{"compound": "AcCuBi₂ (116) surface", "space_group": "No. 139", "method": "r²SCAN+rVV10", "remark": "perhaps lowered by a distortion", "specific surface energy [J/m^2]": 0.87}
{"compound": "Ag2TiSbSe4", "space_group": "Imma", "method": "r²SCAN+rVV10", "volume per atom [Å³/atom]": 22.0}
{"compound": "SrCaYRuO6", "space_group": "Pc", "method": "r²SCAN", "calculated band gap [eV]": 1.51}
{"compound": "TaNi₂Ir (112) surface", "space_group": "No. 139", "system": "no spin", "method": "r²SCAN", "WF [eV]": 5.06}
{"compound": "Ag₄TeS₅", "space_group": "No. 87", "method": "r²SCAN", "E_f [eV/atom]": -0.04}
{"compound": "MgZrSb", "space_group": "No. 129", "method": "r²SCAN+rVV10", "net spin moment [Bohr magnetons per atom]": 0.00}
{"compound": "LaPd6Sn", "space_group": "Fm-3m", "method": "r²SCAN", "volume per atom [Å³/atom]": 17.2}
{"compound": "Ba3MnO5", "space_group": "I4/mcm", "system": "(101) surface", "method": "RPBE", "DFT-RPBE adsorption energy E_ads of H [eV]": -0.89}
{"compound": "Y2Pd3H9", "space_group": "P6/mmm", "method": "r²SCAN", "mass per unit volume [g/cm³]": 4.26, "energy above the lowest-energy combination of other phases [meV per atom]": 151, "crystal binding energy relative to isolated atoms [eV/atom]": 3.30, "D(EF) [per eV per atom]": 0.17}
{"compound": "Cd₄Se₃S", "space_group": "No. 31", "method": "r²SCAN", "volume per atom [Å³/atom]": 27.9}
{"compound": "thorium monosilicide", "space_group": "No. 225", "method": "r²SCAN+rVV10", "bulk elastic modulus [GPa]": 92}
{"compound": "LuCdAsSe", "space_group": "No. 62", "method": "r²SCAN+rVV10", "E_f [eV/atom]": -1.17}
{"compound": "Ba₇SiO₄(BO₃)₃Br", "space_group": "No. 186", "method": "r²SCAN+rVV10", "shear modulus μ [GPa]": 34, "Young's modulus of elasticity [GPa]": 88}
{"compound": "MgSeO₃·3H₂O", "space_group": "No. 198", "method": "HSE06", "calculated band gap [eV]": 6.59}
{"compound": "LiCaLaWO₆", "space_group": "No. 4", "method": "r²SCAN", "shear modulus μ [GPa]": 55, "Young's modulus of elasticity [GPa]": 142}
{"compound": "ScCoNi", "space_group": "No. 74", "method": "r²SCAN", "E_f [eV/atom]": -0.35}